Simulation summary

* Au(111) with 0.9 Br per nm² on its terrace, etch step *AuBr + *Br → AuBr2(g) (the Au is an adatom, and takes Br from the terrace), 1.16 nm² cell: r2SCAN+rVV10 (remark: not checked against measurements; a higher saddle may lie on the way) Ea 0.05 eV, energy barrier of the back reaction from the adsorbed products 0.32 eV
* 3C-SiC, V(C)-O(C) pair, 3C polytype, charge +1, spin 1/2, about Cs symmetry, nucleus: Si with 4 C at 1.88 to 1.91 Å, 3.06 Å from the atom with the most spin, mean of 2 alike: PBEsol on HSE06 geometries N↑ − N↓ in the atom's Voronoi cell 0.009 electrons
* Al–CH3CH(CH2)CH3 bond scission in Al(CH3CH(CH2)CH3)2Cl* yielding Al(CH3CH(CH2)CH3)Cl* and CH3CH(CH2)CH3* on the Al/Rh-terminated RhAl(110) slab: harmonic transition-state theory on rev-vdW-DF2 (remark: this method missed its lab check on barriers) log10(k_rev/s⁻¹) at 300 °C, per site at unit coverages 7.7, log₁₀ of the surface reaction probability per collision from the gas phase at 300 °C 0.0
* arsenic substituted for silicon at the coincidence interface between silicon-terminated CoSi2(111) and tantalum-terminated WC-structured TaN(0001), one solute atom per 0.86 nm², with TaN strained -2.2% and -2.2% to fit a 7:12 surface-cell match at 10.9° rotation: RPBE (remark: not checked against measurements; an idealized interface, with no sites tried inside the TaN) E_seg,min (from a substitutional site in bulk CoSi2, negative if bound) -0.38 eV
* sulfur at the coincidence-lattice interface of iridium (111) with the titanium-terminated (111) face of TiN, Ir-site substitutional solute 1.2 Å off the interface plane, 1 solute per 1.02 nm², 16:13 surface-cell ratio, 13.9° in-plane rotation, TiN under 0.8% and 0.8% strain: DFT-r2SCAN (remark: not checked against measurements; an idealized interface, with no sites tried inside the TiN) dopant or impurity segregation energy, bulk Ir substitutional site as zero (negative if trapped) -0.98 eV
* Ag in Fm-3m, interstitial O at the intrinsic stacking fault on (111): PBEsol on rescaled r2SCAN geometries (VASP) (remark: not checked against measurements) segregation energy at the lowest-energy site in the fault (negative = bound) -0.208 eV
* interstitial H in a non-crystalline In-Ga-Zn mixed oxide (In:Ga:Zn = 1:1:2 by moles of metal), N = 162 atoms, sample 6: DFT-HSE06 (remark: a learned potential made the glass; the activation energy is too high, to judge by measurements) long-range migration barrier from the lowest-energy site, charge state +1 1.33 eV
* gaseous SiF2(NEt2), name: (diethylamido)difluorosilicon: ωB97M-V//ωB97X-D3(BJ) weight of Si-centered 3p orbitals in the relaxed anion's excess-electron orbital 40 %, weight of Si-centered 3s orbitals in the relaxed anion's excess-electron orbital 34 %, weight of F-centered 2p orbitals in the relaxed anion's excess-electron orbital 11 %, weight of N-centered 2p orbitals in the relaxed anion's excess-electron orbital 4 %, rms radius of the added electron's orbital at the anion equilibrium geometry 1.7 Å
* amorphous Al2O3 with 7.2×10¹⁴ OH/cm², WCl5 adsorbed on a full inhibitor layer of (dimethylamino)trimethylsilane (bound by SiMe3(NMe2) + H* → SiC3H9* + C2H7N; 2.7 per nm²), 1.11 nm² supercell, gas pressure 10 Pa: transition-state theory on optB88-vdW//r2SCAN+rVV10 (remark: not checked against measurements; one patch of a glass that a learned potential made; the slab has a lower form; with estimated vibrations) log10(equilibrium coverage) of the molecularly adsorbed species at 400 °C, as a fraction of sites and with reactions neglected -7.1
* cation–anion codoped Pca2₁ ZrO2 (Y on 3.12% of cation sites, F on 1.56% of anion sites), cell and ions relaxed to zero stress, single Zr31YO63F SQS cell: DFT (LDA) mean strain-clamped static permittivity, electronic plus ionic 24.2, low-frequency dielectric constant along [100], the long axis, at constant strain 21.0, ε22^S (static) 26.3, κ along the polar axis c (static, fixed strain) 25.4
* gas-phase abstraction Ru(cymene)(chd) + OH → Ru(cyclo[C(CH(CH3)2)CHCHC(CH2)CHCH])(chd) + H2O, chd: 1,3-cyclohexadiene, cymene: p-cymene: PW6B95-D3(BJ)//ωB97X-D3(BJ) (remark: the same calculation in ωB97M-V missed its lab check on transition metals' reaction enthalpies) ΔrH(298 K) -113.6 kJ/mol
* gas-phase reaction NiCl2 → NiCl + Cl: ωB97M-V//PBE0-D3(BJ) ΔrH(298 K) 360.4 kJ/mol
* Si–Ge bond cleavage in SiH3-GeH3 (a cluster model of SiGe) by F⁻ in aqueous solution, 3 extra explicit H2O, [etchant] = 1 M, associative pathway: LC-ωPBE-D3(BJ)/SMD//B3LYP-D4 (remark: this method missed its lab check; no saddle was found, so a constrained structure stands in for it) free energy of the Si–O bond-forming transition state TS3 relative to the isolated reactants at 25 °C 89.3 kJ/mol
* the reaction SiH3OC(CH3)(CHC(CH3)(O))* → acac* + SiH3* on Ni(111), acac: acetylacetonate: harmonic transition-state theory on r2SCAN+rVV10//rev-vdW-DF2 (remark: the same calculation in rev-vdW-DF2 missed its lab check on barriers; a lower, chelated state may have been missed; the path may rise further; it probably has a faster way to split; only an estimate, as no saddle converged) log10 kf(200 °C) in s⁻¹ 11.0, log10 kf(300 °C) in s⁻¹ 11.1, log10 kf(400 °C) in s⁻¹ 11.2
* reaction Hacac* → acac* + H* on Al/Sc-terminated Al3Sc(111), Hacac: acetylacetone (enol), acac: acetylacetonate: harmonic transition-state theory on rev-vdW-DF2 (remark: this method missed its lab check on barriers) log10 kf(200 °C) in s⁻¹ 9.6, log10 kf(300 °C) in s⁻¹ 10.1, log10 kf(400 °C) in s⁻¹ 10.4, log10(k_rev/s⁻¹) at 300 °C, per site at unit coverages -1.5, log₁₀ of the surface reaction probability per collision from the gas phase at 300 °C 0.0
* beta-Ga2O3 in C2/m, C on O's site next to F on O's site, charge +1, on the O site with 3 Ga at 1.84 to 1.94 Å, atom: C with 1 O at 1.62 Å and 3 Ga at 1.93 to 1.95 Å, part of the defect: r2SCAN ΔSCF (remark: such values missed their lab check; less sure, as charge may have moved towards the hole) C 1s core-level binding energy shift relative to interstitial C in charge state +4 -7.81 eV, final-state screening term in ΔEB(C 1s) relative to C_i(q = +4) -0.90 eV
* MoO2Cl2 adsorbed on Si(100)-(2×1), with one NH2 and one H on each dimer, and every NH2 on the same side of the row, coverage 0.85 per nm², intact: rev-vdW-DF2//r2SCAN+rVV10 (remark: not checked against measurements; at best metastable, as a reacted form is lower in r2SCAN+rVV10) adsorption energy E_ads (negative = exothermic) -1.08 eV
* amorphous indium gallium zinc oxide with an atomic ratio of In:Ga:Zn = 2:1:2, Ga atom (bonded to 4 O at 1.82 to 1.87 Å), defect-free quenched configuration #2: r2SCAN with semicore states (remark: such values missed their lab check; a learned potential made the glass) ⁷¹Ga NMR quadrupolar coupling parameter C_Q 11.0 MHz
* HCO* → CH* + O* on the Si-terminated tetragonal WSi2(112) surface: harmonic transition-state theory on rev-vdW-DF2 (remark: this method missed its lab check on barriers; the surface itself rearranges) log10(k_rev/s⁻¹) at 300 °C, per site at unit coverages -6.2
* β-Si3N4(0001) with 6.0 F and 6.0 NH per nm², surface N atom (bonded to 2 Si, and to F of the adsorbate; 2.8 Å below the adsorbate-free surface's top heavy atom) beside reacted F2 (split into F (on N) and F (on Si)), adsorbed at a surface density of 0.67 × 10¹⁴ per cm²: r2SCAN ΔSCF on r2SCAN+rVV10 geometries (remark: its lab check passed, but had no case like this; other products may be lower; less sure, as electrons probably drifted into a level that the hole pulls down) nitrogen 1s ionisation energy referred to the adsorbate-free surface's vacuum level after calibration against a single measured line 404.73 eV, N 1s chemical shift referenced to the substrate's own N 1s line 2.02 eV, ΔBE_final(N 1s) vs. substrate peak -0.22 eV
* amorphous indium gallium zinc oxide with an atomic ratio of In:Ga:Zn = 3:2:1, In atom (bonded to 5 O; 3.48 Å from the defect) at an O vacancy holding one H (charge -1; as H on metal; the missing O was bonded to 2 In, 1 Ga and 1 Zn; nearest metals Ga at 2.1 Å, In at 2.1 Å, Zn at 2.4 Å, In at 2.5 Å and In at 3.6 Å): LAK on r2SCAN geometries (remark: such values missed their lab check, which had only other elements; a learned potential made the glass; metals trap two of the electrons, and in HSE06 such forms are almost never as stable as charge +1; includes a lasting rearrangement of the glass) ¹¹⁵In nuclear quadrupole coupling constant (C_Q) -220 MHz
* the aqueous cleavage of the B-N bond of B(OH)2-NHBH2 (a cluster model of boron nitride) by OH⁻, 3 further explicit waters, etchant at 1 mol/L, associative path: LC-ωPBE-D3(BJ)/SMD//B3LYP-D4 (remark: this method missed its lab check; the change with temperature is unreliable) log10 k (Eyring, per bond, k in s⁻¹, 80 °C, 1 M etchant) 0.1
* the gas-phase dissociative electron attachment e⁻ + SnH2(NMe2) → SnH2⁻ + NMe2: r2SCAN-D4//ωB97X-D3(BJ) (remark: not checked against measurements) thermochemical threshold Eth(0 K) 0.28 eV
* pristine RuAl (110) facet, O atom (bonded to C and Si) of intact adsorbed Si(OEt)4, adsorbed at a surface density of 1.00 × 10¹⁴ per cm²: RPBE ΔSCF on r2SCAN+rVV10 geometries (remark: not checked against measurements; at best metastable, as a reacted form is lower) core-level O 1s binding-energy shift (relative to O bonded to C and Si in gaseous Si(OEt)4, after adding the adsorbate-free surface's work function) -1.13 eV